Simulation summary

Crystal & Space group & measured & Functional & Remark & Result \\
\hline
Pm-3m SrMg (110) on P-6m2 NbN (10-10) & - & - & r2SCAN+rVV10 & - & work of interfacial separation 1.98 J m⁻²; shortest interatomic distance across the interface 2.09 Å; ΔΦ (film relative to the substrate) -2.83 eV \\
interface between Ni3Au and HfO2 & - & - & r²SCAN & a learned potential made the glass & work function of the metal surface exposed by separating the interface 4.57 eV; work of separation W_sep without relaxation 1.22 J m⁻² \\
R-3m KBiS2 (10-14)/P4_2/mnm GeO2 (100) junction & - & - & r2SCAN+rVV10 with HSE06 band edges & - & valence band offset Ev(film) − Ev(substrate) 2.51 eV; conduction band offset Ec(film) − Ec(substrate) 0.449 eV \\
P63mc CdS(10-10) on P4mm BaTiO3(100) & - & - & r2SCAN+rVV10 & - & work of interfacial separation 0.721 J m⁻²; shortest interatomic distance across the interface 2.22 Å; interface dipole (ID) 0.846 eV \\
ScZr2In & P4/mmm & - & r²SCAN & - & compression modulus 85 GPa \\
SrFI/MoTe2 vdW heterojunction & - & - & HSE06 with r2SCAN's spin-orbit shift & - & calculated Eg(bottom layer) 1.37 eV; calculated Eg(top layer) 5.42 eV \\
CdGa2O4 & Pnma & CdGa2O4 (spinel, Fd-3m): density = 6.62 g/cm³ (X-ray density) & r²SCAN & - & mass per unit volume 7.33 g/cc; energy above the lowest-energy combination of other phases 38 meV per atom; cohesive energy Ec 4.41 eV per atom \\
R-3m KErS2 (0001) on P6_3/mmc MoSe2 (0001), lattice match 2 & - & - & r2SCAN+rVV10 & - & work of interfacial separation 0.306 J m⁻²; shortest interatomic distance across the interface 3.27 Å; interface dipole (ID) -2.84 eV \\
Zr3SiC & Cmcm, orthorhombic & - & r²SCAN & - & calculated energy band gap 0.0 eV \\
Cmcm CsCuO (110)/R-3m La2GeI2 (0001) junction & - & - & r2SCAN+rVV10 with HSE06 band edges & - & valence band offset Ev(film) − Ev(substrate) 0.109 eV; conduction band offset Ec(film) − Ec(substrate) 1.66 eV \\
Zr (10-10)/ML TiS3 junction & - & - & r2SCAN+rVV10 & the sheet didn't stay whole & ideal work of separation (unrelaxed) 9.07 J m⁻²; interlayer distance 1.16 Å; work function Φ of the contact 3.71 eV; E_vac(with sheet) − E_vac(without sheet) 1.09 eV \\
PtSeTe/Mo0.5W0.5Se2 vdW heterojunction & - & - & r2SCAN+rVV10 with HSE06 band edges & this method failed a lab check: barrier for holes & valence band offset Ev(bottom layer) − Ev(top layer) -0.539 eV \\